Computed values

| Compound | Case | Method | Remark | Decadic logarithm of the unimolecular rate constant (s⁻¹) for reaction of the adsorbed complex at 400 °C |
|---|---|---|---|---|
| α-cristobalite SiO2(101) at a hydroxyl coverage of 4.9 nm⁻² (one OH per silanol Si) | reaction Y-O-H* + InMe3 → Y-O-InMe2* + CH4 (next cycle's ligand exchange; following O-H* + YCp3 → O-Y(C5H5)2* + CpH and then O-Y(C5H5)2* + H2O → O-Y(C5H5)(OH)* + CpH and then O-Y(C5H5)(OH)* + H2O → O-Y(OH)2* + CpH; the grafted Y is bonded to three O and one OH of the surface), lateral cell size 1.63 nm² | transition-state theory on HSE06-D3(BJ)//r2SCAN+rVV10 with a ωB97M-V cluster correction | r2SCAN+rVV10 missed its lab check on barriers; a surface group had already gained or lost an atom, unlike in the equation; the reference surface relaxed to a lower form; the starting fragment isn't quite the equation's | 2.9 |